Calculated properties

a freestanding (101)-oriented tetragonal ZrO2 (P42/nmc) thin film with a thickness of 6 cation layers (3.6 × 3.6 × 5.2 Å cell setting, adsorbate-free, 2 Zr-site Ga dopant(s) and 1 vacant O site(s) per 45 Å² cell, dopants at mid-thickness) was studied in PBEsol on r2SCAN+rVV10 geometries (remark: not checked against measurements; the doped film is only metastable), where its incorporation energy per Ga dopant from β-Ga2O3, with monoclinic ZrO2 as by-product equals 0.833 eV per Ga and its absolute difference in vacuum-level step between the doped and undoped films equals 0.06 eV.